* AgCu2I4 (C2): GFN1-xTB (tight binding) average DOS within approximately ±0.4 eV of the Fermi level 1.499 states/eV per atom
* intermetallic NbVW (Imma): optB88-vdW average DOS within approximately ±0.4 eV of the Fermi level 0.613 states/eV per atom